Task: estimate the ωB97M-V/SMD//B3LYP-D4 result for the aqueous cleavage of the Si-N bond of Si(OH)3-NHSi(OH)3 (a cluster model of silicon nitride) by OH⁻ (3 further explicit waters, etchant at 1 mol/L, associative path) (remark: this method missed its lab check; ωB97M-V's Si-N barriers are far below those from measured etch rates).
Answer: gas-phase electronic energy term in the Gibbs free energy barrier ΔG‡ at 25 °C 52.7 kJ mol⁻¹, continuum solvation term of the activation Gibbs energy ΔG‡ at 25 °C -0.2 kJ mol⁻¹, contribution of the zero-point energy change to the free energy of activation at 25 °C -8.8 kJ mol⁻¹, ΔH‡_thermal (25 °C, excl. ZPE) -3.3 kJ mol⁻¹ and −TΔS‡ at 25 °C 7.0 kJ mol⁻¹